Calculated properties

At the PBEsol level, LiCd2InTe3Se (Cm) (remark: doubtful) shows a mean electronic relative permittivity of 7.830 and a long-wavelength refractive index (mean over directions) of 2.798.